PBE predicts that hexagonal Al6SiGe [P-6m2, hexagonal] (under uniaxial strain of -1.5% in the [1-100] direction) (remark: doubtful) has an energy relative to the unstrained cell of 1.419 meV/atom.
PBEsol gives orthorhombic Ba3Ti2SnO9 [Cmmm, orthorhombic] ((010) in-plane biaxial strain of -0.75%) an energy relative to the unstrained cell of 1.834 meV/atom and a mean in-plane stress, positive in tension of -2.763 GPa.
LDA predicts that rhombohedral Zn3InAlO6 [R3m, rhombohedral] ((0001) in-plane biaxial strain of -1%) has an energy relative to the unstrained cell of 2.021 meV/atom and a mean in-plane stress, positive in tension of -2.894 GPa.
PBEsol gives an ultrathin sheet of C (in-plane uniaxial ε = +2%, ⊥ shortest lattice translation) an energy relative to the unstrained cell of 10.82 meV/atom and a uniaxial stress, positive in tension of 6.594 N/m.